HfTi3Si2Ge2 (space group Pm), at 4.5 GPa by vdW-DF-cx => density of states within about 0.2 eV of the Fermi energy 0.275 states/eV per atom
zincblende hafnium nitride by revPBE => density of states within about 0.2 eV of the Fermi energy 0.308 states/eV per atom
Hf₄PtSi₃ (space group Pm, monoclinic) by DFT (PBEsol) => density of states within about 0.2 eV of the Fermi energy 0.581 states/eV per atom
HfZr₂VN₄ (space group Pmm2, orthorhombic) by DFT (r2SCAN) => density of states within about 0.2 eV of the Fermi energy 0.273 states/eV per atom, near-EF spin polarization -3.63 %, maximum site-projected spin moment 2.098 μB
Sn₄As₃ (space group R3̄m, rhombohedral) by MS2 (remark: doubtful) => density of states within about 0.2 eV of the Fermi energy 0.321 states/eV per atom
SnCd₂Se₂Te (space group P3m1, trigonal), at a pressure of 3 GPa by DFT (r2SCAN) => density of states within about 0.2 eV of the Fermi energy 0.124 states/eV per atom
D022 NbAl3 (space group I4/mmm) by DFT (PBE) => density of states within about 0.2 eV of the Fermi energy 0.135 states/eV per atom
Sr2SnNbO6 (space group P4/mmm) by DFT (PBEsol) => density of states within about 0.2 eV of the Fermi energy 0.333 states/eV per atom
HgRuP₂ (space group R3m, rhombohedral) by DFT (PBE) => density of states within about 0.2 eV of the Fermi energy 0.790 states/eV per atom, mean Fermi speed 3.745 10⁵ m/s
nickel phosphorus triselenide (space group C2/m, monoclinic), keeping the NiPS₃ lattice by rev-vdW-DF2 => density of states within about 0.2 eV of the Fermi energy 0.436 states/eV per atom, maximum site-projected spin moment 0.626 μB
AsSb3 (space group Cm), -1% biaxial strain in the (100) plane by DFT (PBE) => density of states within about 0.2 eV of the Fermi energy 0.117 states/eV per atom
MoReS₃Se, freestanding sheet by DFT (PBEsol) => density of states within about 0.2 eV of the Fermi energy 0.470 states/eV per atom
TaNb₂CN₂ (space group Immm, orthorhombic) by DFT (PBEsol) => density of states within about 0.2 eV of the Fermi energy 0.424 states/eV per atom
NiCu3 (space group R-3m) by DFT (PBE) => density of states within about 0.2 eV of the Fermi energy 0.535 states/eV per atom, mean Fermi speed 5.300 10⁵ m/s
Na₂CdPb (space group F4̄3m, cubic) by PBE+SOC => density of states within about 0.2 eV of the Fermi energy 0.177 states/eV per atom, mean Fermi speed 5.485 10⁵ m/s
Fe₃SO₆ (space group R3, rhombohedral), at a pressure of 15 GPa by DFT (r2SCAN) => density of states within about 0.2 eV of the Fermi energy 0.660 states/eV per atom, near-EF spin polarization -38.26 %, maximum site-projected spin moment 3.840 μB
TaMoS4 (space group P-6m2), +1.5% biaxial strain in the (0001) plane, other dimensions held by DFT (LDA) => density of states within about 0.2 eV of the Fermi energy 0.396 states/eV per atom, total energy per atom referenced to zero strain 7.035 meV atom⁻¹, average of the two in-plane principal stresses (tension taken as positive) 4.174 GPa
TaInS₂ (space group P6₃/mmc, hexagonal) by DFT (PBE) => density of states within about 0.2 eV of the Fermi energy 0.405 states/eV per atom
L12 NiAu₃ (space group Pm3̄m, cubic) by DFT (PBE) (remark: doubtful) => density of states within about 0.2 eV of the Fermi energy 0.607 states/eV per atom, mean Fermi speed 5.260 10⁵ m/s
ReSeTe, freestanding sheet by DFT (r2SCAN) => density of states within about 0.2 eV of the Fermi energy 0.672 states/eV per atom
δ1-molybdenum mononitride, +2% uniaxial strain parallel to [11̄00] by DFT (r2SCAN) => density of states within about 0.2 eV of the Fermi energy 0.544 states/eV per atom, mean Fermi speed 6.277 10⁵ m/s, total energy per atom referenced to zero strain 6.522 meV atom⁻¹, tension-positive uniaxial stress 10.28 GPa
RuSi₂ (space group Fm3̄m, cubic), keeping the CoSi₂ lattice by WC => density of states within about 0.2 eV of the Fermi energy 0.592 states/eV per atom, mean Fermi speed 6.441 10⁵ m/s
AuIn (space group Pm3̄m, cubic) by PBE+D3 => density of states within about 0.2 eV of the Fermi energy 0.446 states/eV per atom, mean Fermi speed 10.55 10⁵ m/s
Pt₂GeSi (space group Pmn2₁, orthorhombic) by DFT (PBE) => density of states within about 0.2 eV of the Fermi energy 0.250 states/eV per atom